Computed values

amorphous Ga-Zn-O with Ga:Zn = 2:1, O atom (bonded to 2 Ga and 1 Zn at 1.83 to 2.01 Å) (the lower in coupling of 2 such), defect-free, quenched sample 8; HSE06 on r2SCAN geometries (remark: such values missed their lab check; a learned potential made the glass); ¹⁷O quadrupolar coupling constant C_Q: 5.19 MHz
amorphous indium gallium zinc oxide with an atomic ratio of In:Ga:Zn = 2:1:2, O atom (bonded to 1 In, 1 Ga and 2 Zn at 1.82 to 2.11 Å), defect-free, quenched sample 5; r²SCAN (remark: such values missed their lab check; a learned potential made the glass); ¹⁷O quadrupolar coupling constant C_Q: -2.88 MHz; quadrupolar asymmetry parameter η<sub>Q</sub>: 0.32